We ran r2SCAN on trigonal ordered Mg0.125Hg0.5Zn0.375Te (#156) and found that its hole effective mass m_h* harmonically averaged over directions is 0.120 m_e.
When a sheet of HfS2 is calculated with LDA, the ionization energy is 6.41 eV.
When trigonal Al2Au2Sn (#156) is calculated with MACE-MPA-0 (machine-learned potential), the softest optical mode frequency at q = 0 (negative if unstable) is 63.76 cm^-1.
We ran evGW@r2SCAN on monoclinic Cd4Mg2S3Se2Te (#8) (+3.6% shear strain between [100] and [010]) and found that its calculated minimum direct band gap is 2.438 eV.
We ran optB88-vdW on monoclinic AsPb (#12) (-3% uniaxial strain along [001]) and found that its mean density of states in a window of roughly ±0.4 eV centred on E_F is 0.206 states/eV per atom.
We ran WC on monoclinic Cl5RbZn2 (#5) and found that its mean atomic volume is 26.6 Å3/atom.
We ran HSE06 on cubic CoYZn4 (#216) and found that its calculated minimum direct band gap is 0.863 eV and its median optical transition energy is 2.017 eV.
When cubic GaNiV6 (#200) is calculated with SevenNet-0 (machine-learned potential), the softest optical mode frequency at q = 0 (negative if unstable) is 125.9 cm^-1.
When tetragonal CoMn3 (#129) is calculated with HSE06 (remark: doubtful: the cell isn't fully relaxed), the net spin moment is 3.70 μB per atom.
We ran PBEsol+D3(BJ) on rhombohedral ordered Rb0.5NaLi1.5P (#166) and found that its electron band mass is 0.18 m_e.
When Pt6GaSn (Fm-3m) (at 12 GPa) is calculated with r2SCAN, the mean density of states in a window of roughly ±0.2 eV centred on E_F is 0.450 states/eV per atom.
We ran HSE06 on FeCo3Ni2 (Amm2) and found that its mean density of states in a window of roughly ±0.2 eV centred on E_F is 0.296 states/eV per atom, its spin polarization P close to the Fermi level is -33.32 % and its max. atomic spin moment m_s is 3.122 Bohr magnetons.
We ran r2SCAN on Ni5Al (Pmmn) and found that its polycrystalline longitudinal sound velocity is 6.343 km/s, its speed of sound (shear waves, polycrystal) is 3.395 km/s and its θ_D from elastic constants is 510.4 K.
We ran PBEsol on monoclinic Al3BN5Sc (#8) (on the lattice of GaAl3BN5) and found that its hole effective mass m_h* harmonically averaged over directions is 1.757 m_e.
When monoclinic GaLi2MnSe4 (#10) (spins alternating (001) planes) is calculated with LDA (remark: doubtful: it includes the strain energy of another functional's geometry), the energy relative to the FM-initialized state is 32.37 meV per Mn atom.
We ran r2SCAN on tetragonal AuO2Rb5Se (#123) (remark: doubtful) and found that its hole effective mass m_h* harmonically averaged over directions is 2.189 m_e.